Simulation summary

## TiC(100)-supported Bi_2 cluster (bare support), lowest flat-lying form
r²SCAN+rVV10 results
minimum Bi–Bi distance within the cluster: 3.02 Å
shortest distance to a surface C atom: 2.26 Å
Q_Bader of the cluster: 0.29 e
μ_spin(cluster), Hirshfeld: 0.0 Bohr magnetons
E_adh, frozen free-cluster reference (positive = bound): 3.75 eV